Simulation summary

Ni2FeSbO6 (R3) by r2SCAN+U → net magnetization 0.00 μB per atom
Al7 Lu1 O48 Ta16 (Fmmm) by r²SCAN → net magnetization 0.00 μB per atom
O13 Sc2 Se5 (P-1) by r²SCAN → net magnetization 0.00 μB per atom
nickel metavanadate (NiV2O6) (C2/c) by r2SCAN+U (remark: the magnetic order is undecided) → net magnetization 0.22 μB per atom
Ga1 Pt2 U1 (P63/mmc) by r²SCAN → net magnetization 0.00 μB per atom
C3 Ta5 Ti1 (C2/m) by r²SCAN → net magnetization 0.00 μB per atom
Sb1 Sn4 Te7 (P-3m1) by vdW-DF3-opt2 → net magnetization 0.00 μB per atom
alpha-diplatinum silicide by r²SCAN → net magnetization 0.00 μB per atom